Computed values

At the HSE level, a defect pair of interstitial H and an O vacancy defect (Hᵢ–v_O) in β-gallium oxide (C2/m) (O site in a shell of 3 Ga, mean radius 1.91 Å, charge states +3 and +2 with net moments of 0 μB and 1 μB respectively, the +3 state being metastable) (remark: it has rearranged away from the named sites; one charge is never the lowest (negative U); the pair isn't bound at some charges; such values missed their lab check) shows a relaxation energy (charge +3, from the geometry of charge +2) of 1.83 eV.
According to HSE, a C vacancy defect (VC) in 4H-silicon carbide (quasi-cubic (k) C site, total magnetic moment 1 μB for q = +1 and 0 μB for q = 0, metastable configuration for q = 0) (remark: such values missed their lab check) has a relaxation energy (charge +1, from the geometry of charge 0) of 0.71 eV, a Huang Rhys factor (charge +1, from the geometry of charge 0) of 16, an effective phonon energy (charge +1, along the +1/0 configuration coordinate) of 39 meV, a relaxation energy (charge 0, from the geometry of charge +1) of 0.66 eV, a Huang Rhys factor (charge 0, from the geometry of charge +1) of 15 and an effective phonon energy (charge 0, along the +1/0 configuration coordinate) of 41 meV.
According to HISS, S on O's site in monoclinic HfO2 (P21/c) (on the O site with 3 Hf neighbours at a mean 2.08 Å, net spin 1 μB at charge +1 and 0 μB at charge 0) (remark: it has rearranged away from the named sites; one charge is never the lowest (negative U); such values missed their lab check) has a relaxation energy (charge +1, from the geometry of charge 0) of 1.14 eV, a Huang Rhys factor (charge +1, from the geometry of charge 0) of 31, an effective phonon energy (charge +1, along the +1/0 configuration coordinate) of 31 meV, a relaxation energy (charge 0, from the geometry of charge +1) of 1.58 eV, a Huang Rhys factor (charge 0, from the geometry of charge +1) of 40 and an effective phonon energy (charge 0, along the +1/0 configuration coordinate) of 36 meV.
At the HISS level, interstitial O in wurtzite GaN (P63mc) (net spin 1 μB at charge -1 and 0 μB at charge -2, in a metastable form at charge -1) (remark: one charge is never the lowest (negative U); such values missed their lab check) shows a relaxation energy (charge -1, from the geometry of charge -2) of 0.91 eV, a Huang Rhys factor (charge -1, from the geometry of charge -2) of 27, an effective phonon energy (charge -1, along the -1/-2 configuration coordinate) of 30 meV, a relaxation energy (charge -2, from the geometry of charge -1) of 1.39 eV, a Huang Rhys factor (charge -2, from the geometry of charge -1) of 38 and an effective phonon energy (charge -2, along the -1/-2 configuration coordinate) of 34 meV.